monoclinic MnZnS2 (space group #8), biaxial ε∥ = -0.5%, (001) plane by r2SCAN+rVV10 => largest atomic spin magnetic moment 4.074 Bohr magnetons
PtAgCu4 (space group Pm) by EAM (force field) => lowest ω_opt(Γ) (< 0 if imaginary) 41.76 1/cm